Simulation summary

GGA-PBEsol predicts that BaAg2SiS3Se (P21) has an electron effective mass of 0.20 m_e.
PET-OMat-S (machine-learned potential) predicts that Y₂Mn₃CoGa₄ (No. 115) (remark: not the ground state; without LO-TO splitting) has a maximum zone-center phonon frequency (no LO-TO splitting) of 266 cm-1.
r2SCAN+D3(BJ) gives LaGdH2I4 (C2/m) a volume per atom of 29 Å³ per atom.
GW (G0W0@PBE) predicts that RbAuH₂S₂ (No. 6) has a theoretical band-gap energy of 2.3 eV.
r2SCAN+D3(BJ)-ATM gives ilmenite CdSnO₃ (No. 148) (-1.2% [11̄00] uniaxial strain) an electron effective mass of 0.21 m_e.
r2SCAN meta-GGA gives NbAu (P4/mmm) a ΔEf of -0.1 eV per atom.
MACE-MPA-0 (machine-learned potential) gives IrRh₂Co₂Cu₃ (No. 69) (remark: without LO-TO splitting) a maximum zone-center phonon frequency (no LO-TO splitting) of 255 cm-1.
mBEEF predicts that ordered In₀.₄Ga₀.₂Al₀.₄Sb (No. 119) has a directional harmonic mean hole mass ⟨1/mh*⟩⁻¹ of 0.097 m_e.
DFT-LDA predicts that NiAu5Ag2 (I4/mmm) has a DOS within ~0.2 eV of EF of 0.398 states/eV per atom.
PBEsol+DMFT predicts that Y2FeO4 (I4/mmm) has a highest long-lived on-site d-electron moment in the paramagnetic (PM) phase of 3.562 Bohr magnetons and a largest instantaneous d-shell magnetic moment of 3.630 Bohr magnetons.
GGA-PBEsol gives NaCuMnSe2 (Cm) (+0.8% biaxial strain in the (001) plane) an electron effective mass of 0.18 m_e.
GGA-PBEsol predicts that Co₃Zn₂B₂ (No. 65) has a density of 8.165 g/cc, an average nearest-neighbor distance ⟨dNN⟩ of 2.097 angstrom, a unit-cell edge length a of 2.952 angstrom, a cell length c of 2.708 angstrom and an avg. NN distance at the Zn site (14 neighbors) of 2.625 angstrom.
r2SCAN meta-GGA gives Be3CdHg3S7 (R3m) a density of 5.566 g/cc, an average nearest-neighbor distance ⟨dNN⟩ of 2.264 angstrom, a unit-cell edge length a of 3.810 angstrom, a cell length c of 68.76 angstrom and an avg. NN distance at the Hg site (4 neighbors) of 2.523 angstrom.
GGA-PBEsol predicts that In₄P₂NSb (No. 25) has a compression modulus of 66 GPa.
GGA-PBEsol gives Cu3NbTe4 (I-42m) a C44 of 7.91 GPa, a Poisson's ratio νH in the Hill approximation of 0.432, a polycrystalline longitudinal sound velocity of 3.401 km/s, a polycrystalline transverse sound velocity of 1.180 km/s and a ΘD (elastic) of 134.4 K.
HSE06 hybrid DFT gives NbWTe₅ (No. 11) a theoretical band-gap energy of 0.0 eV.
GGA-PBEsol gives GeC₂N₄ (No. 224) a theoretical band-gap energy of 4.5 eV.
CHGNet 0.3.0 (machine-learned potential) predicts that PtNi (No. 59) (-2% [001] uniaxial strain) has a volume per atom of 13 Å³ per atom.
optB86b-vdW gives AlMoN2 (P-3m1) a volume per atom of 9 Å³ per atom.
MACE-MPA-0 (machine-learned potential) predicts that CoCu₄Al₂ (No. 107) has a C44 of 13.75 GPa, a Poisson's ratio νH in the Hill approximation of 0.413, a polycrystalline longitudinal sound velocity of 4.692 km/s, a polycrystalline transverse sound velocity of 1.802 km/s and a ΘD (elastic) of 260.3 K.
GGA-PBEsol predicts that IrNi₇ (No. 225) has a ΔEf of 0.0 eV per atom.
PBEsol+U gives NiO (No. 166) (uniaxial strain ∥ [11̄00]: +1.5%, transverse dimensions constant) (remark: doubtful) an electron effective mass of 1.12 m_e.
evGW@r2SCAN gives Y₄C₃ (No. 220) (at 4.5 gigapascals) a theoretical band-gap energy of 0.7 eV.
AM05 predicts that MoPdSi (Pnma) has a DOS within ~0.4 eV of EF of 0.735 states/eV per atom.